bond-breaking step CH3CH2I* → CH3CHI* + hydrogen adatom on ruthenium (0001) with a preadsorbed C2H5 density of 4.9 nm⁻², 1.02 nm² cell
functional: harmonic transition-state theory on optB88-vdW//rev-vdW-DF2
remark: the same calculation in rev-vdW-DF2 missed its lab check on clean surfaces' barriers; the layer has a lower arrangement that the search missed; the barrier may be too high, as the path starts above the reactants' lowest state; the layer rearranges into a higher form than its reference, and a lower one may exist; the search may have missed a lower arrangement of the layer; may be too fast, as any rise to the separated fragments isn't counted; a reactant or product has no intact minimum
lg(k_fwd/s⁻¹) at 200 °C: -2.3
lg(k_fwd/s⁻¹) at 300 °C: 0.3
lg(k_fwd/s⁻¹) at 400 °C: 2.1
log10 of the reactive sticking coefficient at 300 °C, neglecting site blocking by the layer: -8.5

dissociation of adsorbed H2O2 into 2 adsorbed OH on Mo(110) with 12.5 preadsorbed CO per nm², 1.12 nm² cell
functional: harmonic transition-state theory on rev-vdW-DF2
remark: this method missed its lab check on clean surfaces' barriers; no saddle was found on the path
lg(k_fwd/s⁻¹) at 200 °C: 12.9
lg(k_fwd/s⁻¹) at 300 °C: 13.0
lg(k_fwd/s⁻¹) at 400 °C: 13.1
log10 of the backward rate constant in site⁻¹ s⁻¹ at 300 °C and unit coverages: -29.0

bond scission in adsorbed SiH3CH2CHCH2 yielding SiH2CH2CHCH2* + H* on the Ni/Si termination of NiSi(010) (Miller indices for b < a < c)
functional: harmonic transition-state theory on rev-vdW-DF2
remark: this method missed its lab check on barriers
lg(k_fwd/s⁻¹) at 200 °C: 12.2
lg(k_fwd/s⁻¹) at 300 °C: 12.4
lg(k_fwd/s⁻¹) at 400 °C: 12.5
log10 of the backward rate constant in site⁻¹ s⁻¹ at 300 °C and unit coverages: 9.6
common logarithm of the reaction probability per molecule striking the surface from the gas at 300 °C: 0.0

SiClF3* → SiF3* + Cl* on Co/Si-terminated CoSi2(110)
functional: harmonic transition-state theory on RPBE//rev-vdW-DF2
remark: the reactant is unbound in this method, so this means little
lg(k_fwd/s⁻¹) at 200 °C: 2.9
lg(k_fwd/s⁻¹) at 300 °C: 4.5
lg(k_fwd/s⁻¹) at 400 °C: 5.6

the reaction Ru(CH3C(O)CC(CH3)O)(acac)* → Ru(acac)* + CH3C(O)CC(CH3)O* on Al-terminated RuAl(100), acac: acetylacetonate
functional: harmonic transition-state theory on optB88-vdW//rev-vdW-DF2
remark: the same calculation in rev-vdW-DF2 missed its lab check on barriers
lg(k_fwd/s⁻¹) at 200 °C: 0.9
lg(k_fwd/s⁻¹) at 300 °C: 3.2
lg(k_fwd/s⁻¹) at 400 °C: 4.8
log10 of the backward rate constant in site⁻¹ s⁻¹ at 300 °C and unit coverages: 5.8

COOH* → CO* + OH* step on Al-terminated D0₂₃ ZrAl3(110)
functional: harmonic transition-state theory on rev-vdW-DF2
remark: this method missed its lab check on barriers
lg(k_fwd/s⁻¹) at 200 °C: 4.7
lg(k_fwd/s⁻¹) at 300 °C: 6.2
lg(k_fwd/s⁻¹) at 400 °C: 7.2
log10 of the backward rate constant in site⁻¹ s⁻¹ at 300 °C and unit coverages: -2.4

bond cleavage in HCOOH* to yield CHOH* and O* on Ir(111) with an acetylacetonate adlayer of 1.9 ligands nm⁻², 1.61 nm² cell, acac: acetylacetonate
functional: harmonic transition-state theory on RPBE//rev-vdW-DF2
lg(k_fwd/s⁻¹) at 200 °C: 0.3
lg(k_fwd/s⁻¹) at 300 °C: 2.2
lg(k_fwd/s⁻¹) at 400 °C: 3.6
log10 of the backward rate constant in site⁻¹ s⁻¹ at 300 °C and unit coverages: 6.3

step Al(N,N'-dimethylacetamidinate)I2* → AlI2* + N,N'-dimethylacetamidinate* on Al-terminated Ni2Al3(10-11), Me-amd: N,N'-dimethylacetamidinate
functional: harmonic transition-state theory on r2SCAN+rVV10//rev-vdW-DF2
remark: the same calculation in rev-vdW-DF2 missed its lab check on barriers; an adsorbate has partly split; only an estimate, as no saddle converged
lg(k_fwd/s⁻¹) at 200 °C: -1.9
lg(k_fwd/s⁻¹) at 300 °C: 0.9
lg(k_fwd/s⁻¹) at 400 °C: 2.9

hydrogen-transfer step H2O* + Me-amd* → OH* + HMe-amd* over Co(0001), HMe-amd: N,N'-dimethylacetamidine, Me-amd: N,N'-dimethylacetamidinate
functional: harmonic transition-state theory on rev-vdW-DF2
remark: this method missed its lab check on barriers
common logarithm of the rate constant of the forward reaction in s⁻¹ per site, at 200 °C and unit coverages: 9.4
common logarithm of the rate constant of the forward reaction in s⁻¹ per site, at 300 °C and unit coverages: 9.6
common logarithm of the rate constant of the forward reaction in s⁻¹ per site, at 400 °C and unit coverages: 9.8
log10 of the backward rate constant in site⁻¹ s⁻¹ at 300 °C and unit coverages: 9.8

reaction Hf(CH2)(CH3)Cp2* → Hf(CH3)Cp2* + CH2* on Hf/N-terminated HfN(100)
functional: harmonic transition-state theory on RPBE//rev-vdW-DF2
lg(k_fwd/s⁻¹) at 200 °C: -6.4
lg(k_fwd/s⁻¹) at 300 °C: -3.3
lg(k_fwd/s⁻¹) at 400 °C: -1.1
log10 of the backward rate constant in site⁻¹ s⁻¹ at 300 °C and unit coverages: 8.9

TaCl5(a) → TaCl4(a) + Cl(a) on Si-terminated TaSi2(10-12) predosed to a coverage of 17.7 Ta atoms/nm², 1.53 nm² cell
functional: harmonic transition-state theory on RPBE//rev-vdW-DF2
remark: the surface itself rearranges; an adsorbed state may be short-lived; it may split as it lands; the layer has a lower arrangement that the search missed; may be too fast, as any rise to the separated fragments isn't counted
lg(k_fwd/s⁻¹) at 200 °C: 2.8
lg(k_fwd/s⁻¹) at 300 °C: 4.5
lg(k_fwd/s⁻¹) at 400 °C: 5.7

adsorbed MoI4 reacting with adsorbed Si to give adsorbed MoI3 plus adsorbed SiI on the Si-terminated (112) surface of tetragonal MoSi2 precovered with 16.9 Si per nm², 1.24 nm² cell
functional: harmonic transition-state theory on RPBE//rev-vdW-DF2
remark: the surface itself rearranges; the layer rearranges into a lower form than its reference; the layer has a lower arrangement that the search missed; the barrier may be too high, as the path starts above the reactants' lowest state; may be too fast, as any rise to the separated fragments isn't counted
common logarithm of the rate constant of the forward reaction in s⁻¹ per site, at 200 °C and unit coverages: 1.7
common logarithm of the rate constant of the forward reaction in s⁻¹ per site, at 300 °C and unit coverages: 3.7
common logarithm of the rate constant of the forward reaction in s⁻¹ per site, at 400 °C and unit coverages: 5.0

reaction SiH2Cl2* → SiH2Cl* + Cl* on Si-terminated MnP-type RhSi(011) (axes b < a < c) precovered with 10.1 F per nm², 1.58 nm² cell
functional: harmonic transition-state theory on rev-vdW-DF2
remark: this method missed its lab check on clean surfaces' barriers; the surface itself rearranges; the layer rearranges into a lower form than its reference; the layer has a lower arrangement that the search missed; counts from the reactant's rearranged layer; the top may be too high, as its layer is in a higher form than the reactant's; may include a further rebuilding of the surface; only an estimate, as no saddle converged
lg(k_fwd/s⁻¹) at 200 °C: 8.3
lg(k_fwd/s⁻¹) at 300 °C: 9.0
lg(k_fwd/s⁻¹) at 400 °C: 9.5

surface step Al(hfac)* → Al* + hfac* on Rh(100), hfac: hexafluoroacetylacetonate
functional: harmonic transition-state theory on r2SCAN+rVV10//rev-vdW-DF2
remark: the same calculation in rev-vdW-DF2 missed its lab check on barriers; a lower path, on which other bonds change too, may exist
lg(k_fwd/s⁻¹) at 200 °C: -3.1
lg(k_fwd/s⁻¹) at 300 °C: -0.3
lg(k_fwd/s⁻¹) at 400 °C: 1.7
log10 of the backward rate constant in site⁻¹ s⁻¹ at 300 °C and unit coverages: 3.6

reaction H2* + Cl* → HCl* + H* on Al-terminated Al3Ta(110) precovered with 8.6 Cl per nm², 1.4 nm² cell
functional: harmonic transition-state theory on rev-vdW-DF2
remark: this method missed its lab check on clean surfaces' barriers; the surface itself rearranges; an adsorbed state may be short-lived; the layer has a lower arrangement that the search missed; may include a further rebuilding of the surface
common logarithm of the rate constant of the forward reaction in s⁻¹ per site, at 200 °C and unit coverages: -9.0
common logarithm of the rate constant of the forward reaction in s⁻¹ per site, at 300 °C and unit coverages: -5.8
common logarithm of the rate constant of the forward reaction in s⁻¹ per site, at 400 °C and unit coverages: -3.6

CH2CHC* → CHCHC* + H* on Si/Ti-terminated Ti5Si3(0001)
functional: harmonic transition-state theory on RPBE//rev-vdW-DF2
remark: the program warned about an electronic state
lg(k_fwd/s⁻¹) at 200 °C: 4.9
lg(k_fwd/s⁻¹) at 300 °C: 6.3
lg(k_fwd/s⁻¹) at 400 °C: 7.3
log10 of the backward rate constant in site⁻¹ s⁻¹ at 300 °C and unit coverages: -4.5